formula	symmetry	functional	result
2H-WSe₂	P6₃/mmc	GFN1-xTB (tight binding)	lowest zone-center optical phonon frequency (negative if imaginary) 23.74 cm^-1
Al₂GaB₃As₆	P3m1	r²SCAN	formation energy -0.09 eV atom⁻¹